1. CSi3 (No. 166): MACE-MPA-0 (machine-learned potential) (remark: without LO-TO splitting) highest zone-center phonon 619 cm⁻¹